Simulation summary

BaCrLi2O4 (I-42m) (UUDD spin arrangement) was studied in DFT (r2SCAN), where its net spin moment equals 0.0 μB/atom. ordered Mg0.8Zn0.2S (R3m) (under uniaxial strain of +1.5% in the [11-20] direction, other dimensions fixed) was studied in DFT (r2SCAN), where its hole effective mass mh* harmonically averaged over directions equals 0.724 mₑ, its ΔE vs. the undeformed cell equals 1.472 meV per atom and its uniaxial stress σ (positive in tension) equals 1.496 GPa. Within DFT (r2SCAN), Bi2GeIn4Te (I-42m) (same cell size and shape as In4GeSb2Te) is found to have an elastic stiffness coefficient c44 of 24.33 GPa, a VRH Poisson's ratio of 0.331, a longitudinal sound velocity vl (polycrystalline) of 3.333 km/s, a S-wave velocity of the polycrystalline material of 1.676 km/s and an elastic-constant Debye temperature TD of 172.7 K. MAX-phase CGaTa2 was studied in DFT (PBEsol), where its electronic density of states near the Fermi level (within about 0.2 eV) equals 0.376 states/eV per atom. Experimentally, KTaO3 (Pm-3m) has an electron mass of 0.8 m_e (perovskite, density-of-states, Seebeck coefficient). Within vdW-DF3-opt1, KTaO3 (Pm-3m) is found to have an electron band mass of 0.39 mₑ. Within DFT (PBEsol), MgHg5SeTe5 (P3m1) (-1.5% uniaxial strain along [1-100]) is found to have a n at 193 nm of 1.313 and a k at 193 nm of 2.115. BiGe2SbTe6 (Cm) was studied in hybrid DFT (HSE06), where its calculated electronic band gap equals 0.0 eV. MgTe (P42/mnm) (uniaxially strained by +1% along [100]) was studied in WC, where its E_onset (α = 10 μm⁻¹) equals 3.326 eV, its reflectance at 589 nm equals 20.83 %, its n at 589 nm equals 2.679, its k at 589 nm equals 0.000, its n at 193 nm equals 1.463 and its k at 193 nm equals 2.293.